Simulation summary

β-Al<sub>0.25</sub>In<sub>0.5</sub>Ga<sub>1.25</sub>O<sub>3</sub>/β-Al<sub>0.75</sub>In<sub>0.5</sub>Ga<sub>0.75</sub>O<sub>3</sub> (substrate: β-Al<sub>0.75</sub>In<sub>0.5</sub>Ga<sub>0.75</sub>O<sub>3</sub>(−201)) by a dielectric-dependent hybrid + SOC => E<sub>c</sub>(β-Al<sub>0.75</sub>In<sub>0.5</sub>Ga<sub>0.75</sub>O<sub>3</sub>) - E<sub>c</sub>(β-Al<sub>0.25</sub>In<sub>0.5</sub>Ga<sub>1.25</sub>O<sub>3</sub>) 0.227 eV, calculated band gap of β-Al<sub>0.25</sub>In<sub>0.5</sub>Ga<sub>1.25</sub>O<sub>3</sub> 4.63 eV, calculated band gap of β-Al<sub>0.75</sub>In<sub>0.5</sub>Ga<sub>0.75</sub>O<sub>3</sub> 4.96 eV
Li<sub>3</sub>Sb(110) covered by Ti(0001), fit 4 by r2SCAN+rVV10 => d<sub>min</sub> (film–substrate) 2.74 Å, dipole-induced potential shift at the interface 1.25 eV